First-principles data

r2SCAN gives Ba2ZnSi2O7 (001) (No. 15) (terminated by O over Ba and SiO) a surface energy per unit area of 1.14 J m⁻².